Calculated properties

Crystal	System	Functional	Remark	Energy (enthalpy) relative to AbBcBbA BcCaCcB stacking [meV per unit cell]	van der Waals gap (distance between facing atomic planes) [Å]
a parallel bilayer of WSi2N4 midway between AbBcBbA BcCaCcB and AbBcBbA CaAbAaC stacking	under a vertical pressure of 2 GPa, sites lettered from the bottom, anions in capitals	DFT-LDA	not checked against measurements	18.40	2.887